Computed values

SevenNet-0 (machine-learned potential) gives LiInGe2O6 [R3] (remark: without LO-TO splitting) a top zone-centre optical mode of 685 1/cm.